r2SCAN predicts that Sr3Pd2Pt2Ga4 [P-3m1] has an unscreened plasma energy of the conduction electrons of 5.19 eV, a minimum Drude plasma frequency over polarization directions of 3.79 eV, a lowest plasmon energy ħω_pl of 11.41 eV, a plasmonic FOM (−Re ε/Im ε) at 633 nm of 0.48, an αs (opaque sample) of 35 % and a VLT (10 nm film) of 36 %.

r2SCAN gives TiIrGe [Ima2] a relative change in magnetic moment per unit volumetric strain, (dM/M)/(dV/V) of 2.75 and an inverse volume compressibility of 205 GPa.

r2SCAN predicts that ScZn2Ga [P4/mmm] has a CIELAB lightness L* of 79, a redness (a*) of 0.00, a b* (CIELAB color) of -4 and a C* of 4.

r2SCAN+rVV10 predicts that NpBr4 [P2/c] has an electron effective mass at 9° from the c axis of 3.6 m₀, a me* along b of 9.6 m₀ and an effective electron mass at 9° to the a* axis of 26 m₀.

r2SCAN predicts that EuMn4Al8 [I4/mmm] has an interband imaginary permittivity ε″ at 0.5 eV of 67, an interband imaginary permittivity ε″ at 0.75 eV of 49, an interband imaginary permittivity ε″ at 1 eV of 43, an interband imaginary permittivity ε″ at 1.25 eV of 33, an interband imaginary permittivity ε″ at 1.5 eV of 20 and an interband imaginary permittivity ε″ at 2 eV of 15.

HSE06 gives NaTl2PuCl6 [P2_1/c] a calculated band gap Eg of 3.7 eV.

r2SCAN predicts that Na4CdZnSi4O12 [C2] has an energy above the convex hull of 15 meV atom⁻¹, a cohesive energy (E_coh) of 5.21 eV per atom and a crystallographic density Dx of 3.28 g/cm^3.

r2SCAN gives BaAu12Ga6 [R-3m] an ε′(633 nm) of -17 and an imaginary part of the dielectric function at 633 nm of 16.

r2SCAN predicts that CrFe2Ni5 [I4/mmm] (remark: metallic, and in good metals electrons carry most of the heat) has a bulk/shear modulus ratio of 1.95, a longitudinal acoustic velocity of 6.17 km/s, a transverse sound velocity of 3.40 km/s, an average sound speed v_avg of 3.79 km/s, a Debye temperature of 505 K and a theoretical minimum κL of 1.4 W/m-K.

r2SCAN gives RhIr5 [Cmmm] a Vzz at the Rh nucleus of -0.03 ×10²¹ V/m².

r2SCAN predicts that BaSrCa2Au [P4/mmm] has a 5p-projected electron count per Ba site in the occupied bands of 6.0, a mean energy of the filled barium 5p states measured from the Fermi level of -14.30 eV, a 5d-projected electron count per Au site in the occupied bands of 9.8 and a mean energy of the filled gold 5d states measured from the Fermi level of -5.07 eV.

r2SCAN gives TaNi6Zn5 [Cmmm] a ΔHf of -0.2 eV per atom.

HSE06 predicts that hexagonal K2GeF6 [P6_3mc] has a calculated band gap Eg of 8.8 eV.

r2SCAN predicts that Zr3PtC [Imma] has an interband imaginary permittivity ε″ at 3 eV of 9.6 and an interband imaginary permittivity ε″ at 5 eV of 11.

r2SCAN gives Ba2Zn3Ga5 [P-4m2] (remark: metallic, and in good metals electrons carry most of the heat) a bulk/shear modulus ratio of 1.77, a longitudinal acoustic velocity of 3.86 km/s, a transverse sound velocity of 2.19 km/s, an average sound speed v_avg of 2.44 km/s, a Debye temperature of 259 K and a theoretical minimum κL of 0.58 W/m-K.

r2SCAN + spin-orbit coupling gives PtSeS [R-3m] a r2SCAN gap with SOC of 0.37 eV.

r2SCAN predicts that Sr8RhSi2O14 [C2] has an electron effective mass mn* (density of states) of 20 m₀, an effective density of states for electrons at T = 300 K of 2.2e+21 per cm³, a splitting between the lowest CB and the next like-spin CB of 1.81 eV, a hole effective mass mh* of 48 m₀, a hole density-of-states effective mass of 14 m₀ and an effective density of states in the valence band at 300 K of 1.4e+21 per cm³.

r2SCAN gives Ca2NiAu3Al4 [P-4m2] a ΔHf of -0.6 eV per atom.

r2SCAN+rVV10 predicts that Ni5GeS2 [I4/mmm] has a single-crystal elastic constant C11 of 192 GPa, a single-crystal elastic constant C12 of 51.5 GPa, a single-crystal elastic constant C13 of 31.2 GPa, a single-crystal elastic constant C33 of 69.7 GPa, a single-crystal elastic constant C44 of 26.9 GPa and a single-crystal elastic constant C66 of 88.2 GPa.

HSE06 predicts that AgHgSI [P2_12_12_1] has a calculated band gap Eg of 2.5 eV.

r2SCAN+rVV10 predicts that C3H8BrNPd [P2_1/c] has a hole effective mass along the c axis of 9.6 m₀, a hole effective mass perpendicular to the bc plane of 24 m₀ and a hole eff. mass (b direction) of 31 m₀.

r2SCAN gives CoPd6Pt [C2/m] a magnetisation μ0M of 0.45 T and a spin polarization at EF of -54 %.

r2SCAN+rVV10 predicts that C11H18N2Sn [P-1] has a single-crystal elastic constant C24 of 0.2 GPa, a single-crystal elastic constant C25 of -0.8 GPa, a single-crystal elastic constant C26 of -3.5 GPa, a single-crystal elastic constant C34 of 1.0 GPa, a single-crystal elastic constant C35 of 1.0 GPa and a single-crystal elastic constant C36 of 2.7 GPa.

r2SCAN+rVV10 predicts that Rb3AgS2 [R-3c] has a Vzz at the Rb nucleus of 3.19 ×10²¹ V/m², an asymmetry parameter η of the Rb EFG tensor of 0.90, a magnitude of the Rb quadrupole coupling constant of 10.3 MHz, a highest zero-field quadrupole resonance frequency of the Rb nuclei of 5.80 MHz, a Vzz at the Ag nucleus of -26.1 ×10²¹ V/m² and an asymmetry parameter η of the Ag EFG tensor of 0.00.